Computed values

| Compound | Space group | Theory | Modulus of elasticity in shear [GPa] | Modulus of elasticity in tension [GPa] |
|---|---|---|---|---|
| tetragonal Rh2VSn | I4/mmm, No. 139 | DFT (r2SCAN) | 82 | 215 |
| Sm5Zn | C2/m | DFT (r2SCAN) | 24 | 59 |